Calculated properties

At the DFT-r2SCAN level, ordered SnSe₀.₅S₁.₅ (space group P1, #1) shows a ΔH_mix relative to SnS₂ (I4̄2d) and SnSe₂ (I4̄2d) of 1.719 meV/atom.